First-principles data

rev-vdW-DF2 with HSE06 band edges gives an Y atom occupying a Ba lattice site in rhombohedral barium metatitanate (using elemental reference phases for the atomic chemical potentials) (remark: not checked against measurements) a formation energy for EF in the middle of the band gap of -1.30 eV and a thermodynamically stable charge state at EF = E_VBM + Eg/2 of 1 e.